| crystal | symmetry | system | theory | remark | isotropic ¹⁷⁷Hf hyperfine coupling a [MHz] | axial ¹⁷⁷Hf hyperfine coupling b (A∥ = a + 2b) [MHz] |
|---|---|---|---|---|---|---|
| monoclinic HfO2 | P21/c | F on O's site next to N on O's site, charge -1, spin 1/2, on the O site with 4 Hf at a mean 2.20 Å and the O site with 3 Hf at a mean 2.08 Å, about C1 symmetry, nucleus: Hf with 7 O at 2.04 to 2.24 Å, 3.53 Å from the atom with the most spin | HSE06 | hardly checked against measurements for such a metal; the orbital term is left out, and may be large; the isotropic part lacks core polarization | 11.2 | -0.35 |